Within PBEsol + Landauer transport, S at the Σ13(510)[001] symmetric tilt GB in bcc Mo (interstitial, 1.32 solute atoms per nm²) (remark: the same calculation in r2SCAN missed its lab check on pure metals' clean boundaries; may not be converged) is found to have a specific resistance added to the clean boundary's of 0.076 fΩ m², a specific resistance of 0.636 fΩ m², a mean electron reflection probability of 44.7 % and a Landauer conductance per area of 0.7029 ×10¹⁵ S/m². wurtzite GaN with Be on 25% of the cation sites and Hf on 25% of the cation sites (stress-free, one quasi-random Ga24Be12Hf12N48 cell) was studied in PBEsol (remark: not checked against measurements), where its static permittivity perpendicular to c (at fixed strain) equals 12.35 and its static permittivity along c (at fixed strain) equals 19.79. cubic NbN (niobium nitride) (space group Fm-3m) (in tension along [111], other stresses relaxed) was studied in r²SCAN (remark: in r2SCAN the structure is unstable, or nearly so, even before it's strained), where its strain energy (at 45% tensile strain) equals 1289.9 meV/atom, its strain energy (at 47.5% tensile strain) equals 1429.6 meV/atom, its strain energy (at 50% tensile strain) equals 1570.2 meV/atom, its strain energy (at 52.5% tensile strain) equals 1710.8 meV/atom, its strain energy (at 55% tensile strain) equals 1851.0 meV/atom and its strain energy (at 57.5% tensile strain) equals 1990.0 meV/atom. the dissociation step *Al(CH2CHCH2)(CH3)2 → *Al(CH2CHCH2)(CH3) + *CH3 on the (110) facet of IrAl terminated by both Al and Ir was studied in harmonic transition-state theory on r2SCAN+rVV10//rev-vdW-DF2 (remark: the same calculation in rev-vdW-DF2 missed its lab check on barriers; close to its periodic image, so may depend on the cell's size), where its log10 of the forward rate constant in s⁻¹ (200 °C) equals 10.7, its log10 of the forward rate constant in s⁻¹ (300 °C) equals 11.1, its log10 of the forward rate constant in s⁻¹ (400 °C) equals 11.5, its log10 of the backward rate constant in s⁻¹ (300 °C, per site at unit coverages) equals 8.4 and its log10 of the reaction probability per collision from the gas (300 °C) equals 0.0. a shorted capacitor of polar (Pca21) Hf0.5Zr0.5O2 (001) between Mo(110) electrodes (8 cation planes thick, ordered alloy, at +2% biaxial strain, bcc Mo strained to fit the film, abrupt single-domain model, polarization counted from cubic fluorite, planes counted from the interface that the polarization points away from) was studied in r2SCAN+rVV10 (remark: not checked against measurements), where its out-of-plane polar cation-anion offset in cation plane 2 equals 0.26 Å, its out-of-plane polar cation-anion offset in cation plane 3 equals 0.27 Å, its out-of-plane polar cation-anion offset in cation plane 4 equals 0.27 Å, its out-of-plane polar cation-anion offset in cation plane 5 equals 0.28 Å, its out-of-plane polar cation-anion offset in cation plane 6 equals 0.28 Å and its out-of-plane polar cation-anion offset in cation plane 7 equals 0.29 Å. An In atom (bonded to 6 O at 2.10 to 2.41 Å) in amorphous In-Ga-Zn oxide (In:Ga:Zn = 2:2:1) (defect-free, quenched sample 8) was studied in LAK on r2SCAN geometries (remark: such values missed their lab check, which had only other elements; a learned potential made the glass; the sign means little, as η is near 1), where its quadrupole coupling C_Q of ¹¹⁵In equals -136 MHz. the gas-phase reaction AlEt3(NCMe) → AlEt3 + MeCN (NCMe: acetonitrile) was studied in ωB97M-V//PBE0-D3(BJ) (remark: this method missed its lab check), where its bond dissociation enthalpy at 298 K equals 73.0 kJ/mol, its Gibbs energy of reaction at 298 K and 1 bar equals 31 kJ/mol, its Gibbs energy of reaction at 500 K and 1 bar equals 0.0 kJ/mol and its Gibbs energy of reaction at 700 K and 1 bar equals -31 kJ/mol. the B–Ni pair (neutral atoms, isolated) (lowest electronic state found, relative to the separate atoms) was studied in scalar-relativistic Hartree-Fock (remark: not checked against measurements), where its interaction energy (0.35 Å apart) equals 789.6 eV, its interaction energy (0.4 Å apart) equals 565.2 eV, its interaction energy (0.45 Å apart) equals 413.7 eV, its interaction energy (0.5 Å apart) equals 304.6 eV, its interaction energy (0.6 Å apart) equals 166.4 eV and its interaction energy (0.7 Å apart) equals 90.61 eV. Within r2SCAN+rVV10//rev-vdW-DF2, the reaction 2 RuAl(s) + Al(C2H5)3(g) → Ru2Al3(s) + 9/4 C(s) + 15/4 CH4(g) (remark: this method missed its lab check, putting depositions too far uphill) is found to have an electronic reaction energy of -3.25 eV, a reaction free energy with each gas at 1 bar (200 °C) of -4.70 eV, a reaction free energy with each gas at 1 bar (300 °C) of -4.97 eV and a reaction free energy with each gas at 1 bar (400 °C) of -5.23 eV. RuO adsorbed on the Ru (10-11) facet was studied in RPBE//rev-vdW-DF2 (remark: the same calculation in rev-vdW-DF2 missed its lab check), where its formation energy (against Ru(s), H2O(g) and H2(g)) equals 0.66 eV. Within r²SCAN, a Zn atom (bonded to 4 O; 3.48 Å from the defect) at an O vacancy holding two H (charge 0; as two H on metals; the missing O was bonded to 2 In, 1 Ga and 1 Zn; nearest metals In at 2.1 Å, Zn at 2.2 Å, Ga at 2.3 Å, In at 2.6 Å and Zn at 3.0 Å) in amorphous InGaZnO4 (remark: not checked against measurements; a learned potential made the glass; with the core hole its sign may differ) is found to have an initial-state Zn 1s binding-energy shift (relative to its element's mean in the defect-free film) of 0.36 eV and an initial-state Zn 1s binding-energy shift (relative to the same atom without the defect) of -0.01 eV. the surface reaction CH2NCH2(a) → CH2N(a) + CH2(a) over Si-terminated PtSi(011) (axes b < a < c) was studied in optB88-vdW//rev-vdW-DF2 (remark: not checked against measurements), where its reaction energy (each species adsorbed separately) equals 0.01 eV. the surface reaction Ir(CH2CHCH2)(CO)2(a) → Ir(CH2CHCH2)(CO)(a) + CO(a) over Si-terminated IrSi(011) (axes b < a < c) was studied in rev-vdW-DF2 (remark: the barrier may be too low, as DFT didn't follow the whole path), where its Ir-C distance in the transition state (breaking bond) equals 2.55 Å, its magnitude of the transition state's imaginary frequency (rigid slab) equals 98 cm-1, its net Bader charge on the adsorbate in the transition state equals -0.85 e and its zero-point correction to the forward barrier equals -0.01 eV. Within r2SCAN with semicore states, a Ga atom (bonded to 4 O at 1.83 to 1.89 Å) (the higher in coupling of 2 such) in amorphous Ga2O3 (defect-free, quenched sample 2) (remark: such values missed their lab check; a learned potential made the glass) is found to have a quadrupole coupling C_Q of ⁷¹Ga of 19.8 MHz. CH3COOH + SiF3(NHSiH3) → SiF3(OC(O)(CH3)) + SiH3(NH2) in water (undissociated molecules at 1 mol/L in pure water, no explicit solvent) was studied in LC-ωPBE-D3(BJ)/SMD//B3LYP-D4 (remark: checked against only a few measurements), where its Gibbs energy of reaction at 25 °C equals 15.4 kJ/mol. Within harmonic transition-state theory on RPBE//rev-vdW-DF2, the reaction Al(CH3)2(Cp)* → Al(CH3)2* + (Cp)* on Al/Rh-terminated RhAl(110) (remark: only an estimate, as no saddle converged) is found to have a log10 of the forward rate constant in s⁻¹ (200 °C) of 12.6, a log10 of the forward rate constant in s⁻¹ (300 °C) of 12.8, a log10 of the forward rate constant in s⁻¹ (400 °C) of 13.0, a log10 of the backward rate constant in s⁻¹ (300 °C, per site at unit coverages) of 9.4 and a log10 of the reaction probability per collision from the gas (300 °C) of -3.4. Within rev-vdW-DF2, an adlayer of IrCp on Ir(211) (1.09 nm² cell) is found to have a work function (3.7 per nm²) of 3.75 eV and a mean Bader charge per adsorbate (3.7 per nm²) of -0.01 e. Within r2SCAN-D4//PBE0-D3(BJ), the gas-phase reaction Hf(OMe)3(OEt) → Hf(OH)(OMe)3 + C2H4 (remark: not checked against measurements) is found to have an activation enthalpy at 298 K (one step) of 256.5 kJ/mol. The reaction Si-O + HF → Si-F + H-O of one molecule with one Si-O bond in OSG (SiCOH) with one methyl group per Si atom (modeled as Si22C22O33H66) (at one 1.62 Å bond picked as typical, with the attacked Si bonded to 3 O and 1 C, and the leaving O to 2 Si at an angle of 150° to the bond, in the product) was studied in r2SCAN+rVV10 (remark: the glass is a bond-switching model), where its distance from the attacked Si to the leaving O equals 3.35 Å, its distance from the attacked Si to the molecule's F equals 1.60 Å, its distance from the molecule's F to the transferred H equals 2.99 Å and its distance from the leaving O to the transferred H equals 0.97 Å. Within rev-vdW-DF2, Al(CH3)3 adsorbed on Al-terminated θ-CuAl2(001) precovered with 1.6 acac per nm² (1.83 nm² cell, acac: acetylacetonate) (remark: the surface itself rearranges) is found to have a net Bader charge on the adsorbate of -0.02 e, a work function change on adsorption of 0.40 eV and a highest harmonic wavenumber of the adsorbate of 2985 cm-1. Within scalar-relativistic ωB97M-V, the B–V pair (neutral atoms, isolated) (lowest electronic state found, head-on collision, by centre-of-mass energy) (remark: not checked against measurements) is found to have a distance of closest approach (at 1 eV) of 1.370 Å, a distance of closest approach (at 3 eV) of 1.269 Å, a distance of closest approach (at 10 eV) of 1.092 Å, a distance of closest approach (at 30 eV) of 0.903 Å, a distance of closest approach (at 100 eV) of 0.692 Å and a distance of closest approach (at 300 eV) of 0.4966 Å. Within harmonic transition-state theory on RPBE//rev-vdW-DF2, the reaction PH3* → PH2* + H* on Ni/Si-terminated NiSi(010) (axes b < a < c) is found to have a log10 of the forward rate constant in s⁻¹ (200 °C) of 7.4, a log10 of the forward rate constant in s⁻¹ (300 °C) of 8.2, a log10 of the forward rate constant in s⁻¹ (400 °C) of 8.7, a log10 of the backward rate constant in s⁻¹ (300 °C, per site at unit coverages) of 3.5 and a log10 of the reaction probability per collision from the gas (300 °C) of -3.8. hydrogen interstitial (H_i) in amorphous In-Zn oxide with In:Zn = 1:1 (162-atom sample no. 2) was studied in HSE06 (relaxed in HSE06) (remark: a learned potential made the glass; not checked against measurements; the RPA puts such levels lower in energy), where its transition level below conduction band (+1/-1, between each charge's most stable site, counting only the hydride at -1) equals -1.07 eV. Within PBEsol, anatase TiO2:Al,Mo (2 Al and 1 Mo at Ti sites, 16-formula-unit cell) (lowest arrangement found, stress-free, space group P-4m2, the ideal anatase cell's axes a ≤ b) (remark: the same calculation in PBEsol on the r2SCAN+rVV10 structure missed its lab check) is found to have an optical permittivity along a of 6.40, an optical permittivity along b of 6.40 and an optical permittivity along c of 5.98.